{"formula": "otherwise Cl-passivated Si(001)-2×1 surface with rebonded SB steps", "case": "reaction CH3* + H* → CH4(g) (recombinative desorption) at two neighbouring rebonded atoms at a step's foot (Si-CH3 and Si-H), 4.73 nm² cell", "xc": "r²SCAN+rVV10", "zero-point correction to the activation barrier [eV]": -0.12}
{"formula": "α-cristobalite SiO2(101) with a single-silanol density of 4.9 nm⁻²", "case": "reaction O-GaMe2* + H → O-GaMe(CH2)* + H2 (hydrogen abstraction by a radical; following O-H* + GaMe3 → O-GaMe2* + CH4; the grafted Ga is bonded to one O and one OH of the surface), 1.63 nm² cell", "xc": "r²SCAN+rVV10", "ZPE(TS) − ZPE(adsorbed reactants) [eV]": -0.06, "vibrational zero-point contribution to the saddle-point energy relative to the reactants at infinite separation [eV]": -0.06, "ΔZPE (separated reactants → separated products) [eV]": -0.09}